First-principles data

We ran r2SCAN on the (010) surface of Sr6Mg7H26 [C2/m] (ending in half a plane of Mg2H16 over Sr6Mg5H10, from the bulk band edges) and found that its EA is 2.07 eV.